First-principles data

crystal, symmetry, case, theory, remark, surface formation energy [J/m²]
MoRh2Ti3 (110) surface, "P4/mmm, no. 123", d_slab = 6.6 Å, LDA, doubtful: it includes the strain energy of another functional's geometry, 2.63
Pb2S3Sn2Te (100) surface, "P-1, no. 2", d_slab = 20.7 Å, optPBE-vdW, doubtful: it includes the strain energy of another functional's geometry, 0.46